crystal & space group & system & theory & remark & surface energy γ [J m⁻²] \\
\hline
(100)-oriented Ni$_{3}$Cu surface & Imm2 & 3.7 Å film & PET-OMat-S (machine-learned potential) & - & 2.23 \\
(010)-oriented Ag$_{3}$GaAl$_{2}$ surface & Pmmn & 8.7 Å film & LDA & doubtful: it includes the strain energy of another functional's geometry & 1.12 \\
(010)-oriented WGeAs surface & C2/m & 4.9 Å film & PET-MAD-S 1.6 (machine-learned potential) & - & 1.66 \\
(010)-oriented ScIn$_{2}$GaN$_{4}$ surface & Cm & 8.0 Å film & r2SCAN+D3(BJ)-ATM & doubtful: it includes the strain energy of another functional's geometry & 2.25 \\
(100)-oriented Pd$_{2}$AuGa$_{2}$ surface & P4/mbm & 3.6 Å film & HSE & doubtful: it includes the strain energy of another functional's geometry & 1.24 \\
(101)-oriented Mn$_{3}$B$_{2}$ surface & P4/mbm & 5.1 Å film & r²SCAN & doubtful: it includes the strain energy of another functional's geometry & 3.07 \\
(100)-oriented BaMnFeP$_{2}$ surface & I$\bar{4}$m2 & 3.8 Å film & HSE & doubtful: it includes the strain energy of another functional's geometry & 0.68 \\
CuTa2O6 & P-1 & (100) surface, 10.9 Å film & LDA+U & not the ground state; doubtful: it includes the strain energy of another functional's geometry & 1.07 \\
(110)-oriented Co$_{2}$Ni$_{2}$GeSi$_{3}$ surface & Fmm2 & 4.4 Å film & LDA & doubtful: it includes the strain energy of another functional's geometry & 1.57 \\
(001)-oriented MgH$_{2}$OCl$_{2}$ surface & Pnma & 16.9 Å film & r²SCAN & - & 1.02 \\
(110)-oriented SrCaGe surface & F$\bar{4}$3m & 5.2 Å film & GGA-PBEsol & - & 0.59 \\
(100)-oriented ZrMoN surface & P4/nmm & 6.4 Å film & SCAN+rVV10 & doubtful: it includes the strain energy of another functional's geometry & 3.37 \\
(110)-oriented Fe$_{4}$Pt surface & I4/m & 9.2 Å film & HISS & doubtful: it includes the strain energy of another functional's geometry & 1.81 \\
(101)-oriented Nb$_{4}$WSi$_{3}$ surface & I4/mcm & 11.2 Å film & MACE-MPA-0 (machine-learned potential) & - & 2.26 \\
(110)-oriented CoVO$_{4}$ surface & Cmcm & 13.5 Å film & MS-PBEl & doubtful: it includes the strain energy of another functional's geometry & 1.65 \\
(110)-oriented HgZnSeTe surface & Pmn2$_{1}$ & 7.7 Å film & MACE-MPA-0 (machine-learned potential) & - & 0.28 \\